Simulation summary

Al6Pd5 (C2/m), (010) slab, 12.6 Å thick; r2SCAN+rVV10; work function 4.76 eV
MnGa2 (P4/mmm); r2SCAN; density of states N(E) averaged over approximately EF ± 0.4 eV 0.417 states/eV per atom; degree of spin polarisation around EF -12.76 %; maximum local spin moment 2.512 μ_B